Calculated properties

1. PtGa (P213): DFT (r2SCAN) bulk elastic modulus 192 GPa
2. TaFeB3 (Cmcm): DFT (r2SCAN) modulus of rigidity 213 GPa, modulus of elasticity in tension 505 GPa
3. tetragonal LuNi<sub>2</sub>Ge<sub>2</sub> (I4/mmm, No. 139): DFT (r2SCAN) ΔH<sub>f</sub> -0.65 eV per atom
4. tetragonal ZrTaCN (P4/mmm, No. 123): DFT (r2SCAN) cell volume per atom 11.6 Å³/atom